Simulation summary

| Formula | System | Theory | Remark | Segregation energy from a substitutional site in bulk MoSi2 (negative if bound) [eV] |
|---|---|---|---|---|
| P-for-Mo substitution at the (103)[010] symmetric tilt grain boundary in MoSi2 with the C11b structure | substituting on the most compressed Mo site, one solute atom per 0.99 nm² | r2SCAN | not checked against measurements | -0.87 |
| As substituting for Si at the coincidence interface of tetragonal MoSi2(110) with Ti-terminated TiN(111) | substituting on the most open Si site, one solute atom per 0.71 nm², matched at 4:9 surface cells, rotated by 0.1°, TiN strained by 0.9% and 0.6% | r2SCAN | not checked against measurements; an idealized interface, with no sites tried inside the TiN | -0.36 |